CaSn₂Te₃ in P-3m1, (0001) biaxial strain, ε = -1% by DFT-LDA -> volume 30.5 Å3/atom